First-principles data

Calculations on the H-Ti pair (H_{i}–Ti_{Hf}) in ferroelectric orthorhombic hafnia (charge -2, C1 symmetry) with r2SCAN yield an interatomic distance d_H–Hf from the defect H, averaged over 2 adjacent Hf atoms of 1.950 Å and a net spin magnetic moment of 1 μB.